Calculated properties

* BaSnNb2O8 (space group C2/m), (100) facet, film thickness 13.5 Å: PBEsol ionization energy 5.98 eV